{"compound": "Ti₂NbNi₂", "space_group": "P4/mbm", "method": "r²SCAN", "E_form [eV atom⁻¹]": -0.23}
{"compound": "Y₂PdSn₃", "space_group": "Cm", "method": "r²SCAN", "E_form [eV atom⁻¹]": -0.73}
{"compound": "CsSb₄O₆Cl", "space_group": "P6/mmm", "method": "r2SCAN+rVV10", "E_form [eV atom⁻¹]": -1.52}
{"compound": "C₆H₄ClOTl", "space_group": "I4̄", "method": "r2SCAN+rVV10", "E_form [eV atom⁻¹]": -0.19}
{"compound": "Y10Ge3Sb3", "space_group": "P-62m", "method": "r²SCAN", "E_form [eV atom⁻¹]": -0.99}
{"compound": "ZrCoSi₃", "space_group": "Cmmm", "method": "r²SCAN", "E_form [eV atom⁻¹]": -0.62}
{"compound": "LaY₄Al₂", "space_group": "R3̄m", "method": "r²SCAN", "E_form [eV atom⁻¹]": -0.23}
{"compound": "K2SeS2", "space_group": "Cmc21", "method": "r2SCAN+rVV10", "E_form [eV atom⁻¹]": -0.97}
{"compound": "ZrPd₉Au₂", "space_group": "P4/mmm", "method": "r²SCAN", "E_form [eV atom⁻¹]": -0.35}
{"compound": "Li₃Cr₂(PO₄)₂F₂", "space_group": "P1̄", "method": "r2SCAN+U", "E_form [eV atom⁻¹]": -2.61}
{"compound": "Y₃RhGa₃", "space_group": "C2/m", "method": "r²SCAN", "E_form [eV atom⁻¹]": -0.82}
{"compound": "Mg₅Pt₆In", "space_group": "Immm", "method": "r²SCAN", "E_form [eV atom⁻¹]": -0.86}